First-principles data

| Formula | Space group | Case | Theory | Remark | Surface energy γ [J m⁻²] | experimental value |
|---|---|---|---|---|---|---|
| Mg3SSe2 | P-3m1 | (10-10) surface, t_film = 9.8 Å | DFT-r2SCAN | - | 1.11 | - |
| PbSn4SeTe4 | I4mm | (100) surface, t_film = 6.8 Å | DFT-PBE | - | 0.30 | - |
| LaSO | Cmce | (110) surface, 8.0 Å film | revTPSS | doubtful: it includes the strain energy of another functional's geometry | 0.93 | - |
| sphalerite (zinc sulfide) | - | (110) surface, t_film = 9.5 Å | PET-MAD-S 1.6 (machine-learned potential) | - | 0.54 | - |
| gallium aluminum arsenide (GaAlAs2) | P3m1 | (11-20) surface, t_film = 8.0 Å | DFT-PBE | doubtful: it includes the strain energy of another functional's geometry | 0.55 | - |
| lithium carbide (LiC) | Immm | (100) surface, t_film = 5.4 Å | DFT-PBE | - | 0.49 | - |
| lithium aluminum disulfide (LiAlS2) | R3m | (11-20) surface, t_film = 11.3 Å | DFT-PBEsol | - | 0.35 | - |
| palladium hafnium oxide (PdHfO3) | R-3 | (11-20) surface, t_film = 8.2 Å | DFT-PBE | doubtful: the cells may differ in a second way, such as a distortion that only some of them made, so their differences needn't come from the stated change | -0.09 | - |
| titanium niobium oxide (TiNbO4) | I-4m2 | (100) surface, t_film = 7.8 Å | r2SCAN+rVV10 | doubtful: it includes the strain energy of another functional's geometry | 0.95 | - |
| platinum nickel silicide (PtNiSi2) | Pmn21 | (100) surface, t_film = 3.5 Å | PET-OMat-S (machine-learned potential) | - | 1.43 | - |
| AuAg | P-6m2 | (11-20) surface, 4.4 Å film | MACE-MPA-0 (machine-learned potential) | - | 0.85 | - |
| AgIn | P3m1 | (11-20) surface, 9.4 Å film | DFT-PBEsol | - | 0.55 | - |
| vacancy-ordered double perovskite cesium tellurium iodide | - | (111) surface, t_film = 13.4 Å | DFT-PBEsol | - | 0.06 | - |
| half-Heusler NbRuSb | F-43m | (110) surface, t_film = 4.4 Å | DFT-r2SCAN | - | 1.86 | - |
| Ti2C | R-3m | (11-20) surface, 7.6 Å film | PBE+rVV10L | doubtful: it includes the strain energy of another functional's geometry | 3.19 | - |
| Cs2PtCl3I3 | R3m | (11-20) surface, 8.0 Å film | SevenNet-l3i5 (machine-learned potential) | - | 0.03 | - |
| layered α-lithium aluminate | - | (11-20) surface, t_film = 5.7 Å | MACE-MPA-0 (machine-learned potential) | - | 1.82 | - |
| lithium bismuthide (Li3Bi) | P63/mmc | (0001) surface, t_film = 16.9 Å | PET-MAD-S 1.6 (machine-learned potential) | - | 0.39 | - |
| tantalum hemicarbide (Ta2C) | R-3m | (11-20) surface, t_film = 6.2 Å | DFT-PBE | doubtful: it includes the strain energy of another functional's geometry | 3.51 | - |
| rutile iridium oxide | - | (001) surface, t_film = 7.9 Å | DFT-PBE | - | 2.54 | - |
| gamma titanium aluminide | - | (101) surface, t_film = 13.9 Å | DFT-PBE | - | 1.70 | - |
| CsNC | Amm2 | (010) surface, t_film = 14.4 Å | DFT-PBEsol | - | 0.13 | - |
| sodium cobalt gallium oxide (Na2CoGaO4) | C2/m | (010) surface, t_film = 7.3 Å | vdW-DF-cx | doubtful: it includes the strain energy of another functional's geometry | 1.77 | - |
| fluorite-type PtAl2 | Fm-3m | (111) surface, 3.4 Å film | PET-OMAD-S (machine-learned potential) | - | 1.18 | - |
| zinc oxide (ZnO) | - | (10-10) surface, t_film = 5.7 Å | PET-MAD-S 1.6 (machine-learned potential) | - | 1.03 | - |
| rock-salt cadmium oxide | - | (001) surface, t_film = 9.4 Å | r2SCAN+D3(BJ) | doubtful: it includes the strain energy of another functional's geometry | 0.97 | CdO (Fm-3m): mean surface energy = 0.5 J/m² (rough surface enthalpy from heat of dissolution of powder, heat of solution calorimetry) |
| bismuth niobate (BiNbO4) | P2/c | (010) surface, t_film = 17.2 Å | MACE-MPA-0+D3(BJ) (machine-learned potential) | - | 0.68 | - |
| GaAl2Sb2As | Imm2 | (100) surface, t_film = 10.7 Å | DFT-r2SCAN | - | 0.64 | - |
| In2AlPAs2 | Cm | (010) surface, t_film = 4.2 Å | PBEsol+D3(BJ) | doubtful: it includes the strain energy of another functional's geometry | 0.79 | - |
| Li2ClBr | P3m1 | (11-20) surface, t_film = 16.0 Å | PET-MAD-S 1.6 (machine-learned potential) | - | 0.21 | - |
| molybdenum digermanide (MoGe2) | Pnma | (001) surface, t_film = 17.1 Å | rev-vdW-DF2 | doubtful: it includes the strain energy of another functional's geometry | 2.41 | - |
| niobium vanadium oxide (NbVO5) | Cm | (010) surface, t_film = 5.5 Å | DFT-PBE | doubtful: it includes the strain energy of another functional's geometry | 0.42 | - |